[optB88-vdW//rev-vdW-DF2] SiIOCH3* dissociation to CH3O* and SiI* on the Si termination of ZrSi2(021) (c < a < b setting) (remark: not checked against measurements): reaction energy with each species adsorbed separately = -0.71 eV